## amorphous SiO2/Al2O3-doped TiO2 (15.8 mol% SiO2 and 5.3 mol% Al2O3)
r2SCAN+rVV10 results
remark: a learned potential made the glass
density: 3.584 g/cm³
Young's modulus: 115 GPa
mean coordination of the cations: 5.17
mean bond length: 1.883 Å
formation energy: -3.22 eV/atom

## amorphous Si0.84Al0.16O0.75N0.78
r2SCAN+rVV10 results
remark: a learned potential made the glass
density: 2.824 g/cm³
Young's modulus: 176 GPa
mean coordination of the cations: 4.07
mean bond length: 1.718 Å
formation energy: -1.94 eV/atom

## amorphous Se51Sb31Ge18
r2SCAN+rVV10 results
remark: a learned potential made the glass
density: 5.102 g/cm³
Young's modulus: 23.1 GPa
mean coordination: 2.75
mean bond length: 2.586 Å
formation energy: -0.137 eV/atom

## amorphous Se36Ge33Te31
r2SCAN with HSE06's shift results
remark: a learned potential made the glass; this method failed a lab check: Tauc gap, between like materials
theoretical Tauc gap: 0.991 eV

## amorphous Sn0.48Ga0.32In0.2O1.74
r2SCAN with HSE06's shift results
remark: a learned potential made the glass
refractive index at 633 nm: 2.037

## amorphous In0.57Sn0.43O1.715
r2SCAN+rVV10 results
remark: a learned potential made the glass
density: 6.740 g/cm³
Young's modulus: 115 GPa
mean coordination of the cations: 5.81
mean bond length: 2.121 Å
formation energy: -1.77 eV/atom

## amorphous La0.81Al0.19O1.29N0.14
r2SCAN+rVV10 results
remark: a learned potential made the glass
density: 5.858 g/cm³
Young's modulus: 78.3 GPa
mean coordination of the cations: 5.92
mean bond length: 2.384 Å
formation energy: -3.35 eV/atom

## amorphous Se57As26In17
r2SCAN with HSE06's shift results
remark: a learned potential made the glass
refractive index at 1550 nm: 2.958